Simulation summary

When BaSrYTaO₆ in No. 86 is calculated with a fit to the RPA's screening (on r2SCAN's bands), the inverse range of the screening is 1.39 Å⁻¹.

When La₃Ag₃Al₂ in No. 123 is calculated with r²SCAN, the formation energy is -0.25 eV/atom.

When Na₅LiB₆O₁₂ in No. 5 is calculated with r²SCAN, the shear modulus is 96 GPa and the Young's modulus is 240 GPa.

We ran r²SCAN on InGe₃N₃ in No. 148 and found that its volume is 19.0 Å³/atom.

We ran r2SCAN+DMFT at 600 K with a fixed double counting, paramagnetic on Sc₂Fe₃Si in No. 194 (double counting: fixed, bands: r2scan, kelvin: 600) and found that its paramagnet's gap by DMFT is 0.0 eV, its paramagnet's largest lasting local moment along one axis by DMFT is 0.82 μB and its largest instantaneous local moment along one axis by DMFT is 1.89 μB.

We ran r²SCAN on a (001)-oriented surface of allabogdanite (Fe₂P) in No. 62 and found that its work function is 4.64 eV.

We ran r2SCAN+rVV10 on BiCu₄O₃ in No. 9 and found that its volume is 13.3 Å³/atom.

We ran r2SCAN+rVV10 on PF₃ in No. 19 and found that its net magnetic moment is 0.00 μB/atom.

We ran r²SCAN on Ti2Si5 in P-1 and found that its net magnetic moment is 0.00 μB/atom.

We ran r²SCAN on SnGeC in No. 164 and found that its net magnetic moment is 0.00 μB/atom.

We ran r2SCAN+DMFT at 600 K with a fixed double counting, paramagnetic on Nb2Mn3Zn in P63/mmc (double counting: fixed, bands: r2scan, kelvin: 600) and found that its paramagnet's gap by DMFT is 0.0 eV, its paramagnet's largest lasting local moment along one axis by DMFT is 0.83 μB and its largest instantaneous local moment along one axis by DMFT is 2.22 μB.

We ran r²SCAN on BiTi₁₁N₁₁ in No. 129 and found that its density is 6.05 g/cm³, its energy above competing phases is 38 meV/atom, its cohesive energy is 6.45 eV/atom and its states at Fermi level is 0.40 per eV per atom.